When Ge8 Mo2 Ni1 Ti1 (No. 6) is calculated with GGA-PBE, the ΔE_f is -0.2 eV atom⁻¹.
We ran AM05 on La1 Nb2 O8 Y1 (No. 5) (remark: doubtful: it includes the strain energy of another functional's geometry) and found that its ΔE_f is -3.1 eV atom⁻¹.
When Ca1 O6 Pb1 Ti2 (No. 25) is calculated with MACE-MPA-0 (machine-learned potential) (remark: doubtful: it relaxed to a cell whose proportions differ from the given one's by over 8%), the ΔE_f is -2.9 eV atom⁻¹.
When a sheet of VSnSe4 (P2/m) (1 layer) is calculated with DFT-LDA (remark: doubtful: it includes the strain energy of another functional's geometry), the ΔE_f is -0.4 eV atom⁻¹.
When Cd4 Mg1 Se3 Te2 (No. 160) is calculated with GGA-PBEsol, the ΔE_f is -0.6 eV atom⁻¹.
When orthorhombic iron tetraboride is calculated with GGA-PBE (remark: doubtful: it includes the strain energy of another functional's geometry), the ΔE_f is -0.2 eV atom⁻¹.
When C5 Ge3 Pb2 Si4 Sn2 (No. 6) is calculated with r2SCAN+SOC (remark: doubtful: it includes the strain energy of another functional's geometry), the ΔE_f is 0.6 eV atom⁻¹.
We ran r2SCAN+rVV10 on Co1 O4 Sr1 Y1 (No. 107) (remark: doubtful: it includes the strain energy of another functional's geometry) and found that its ΔE_f is -2.8 eV atom⁻¹.